Calculated properties

| Formula | Space group | System | Functional | Lowest of the three local vibrational mode energies of F (host atoms fixed) [meV] | Energy quantum of the second-highest of the three localised fluorine vibrations with the host held fixed [meV] | Highest of the three localised-mode energies of fluorine (frozen host) [meV] |
|---|---|---|---|---|---|---|
| NiSi | #62 | fluorine interstitial, fluorine in its most stable position, adjacent to 1 Si and 2 Ni, with off-site displacement of host Si | DFT-r2SCAN | 23 | 34 | 77 |
| Ta<sub>2</sub>N | #162 | F trapped at a vacancy of Ta, F coordinated by 3 Ta and 3 N | DFT-r2SCAN | 36 | 38 | 58 |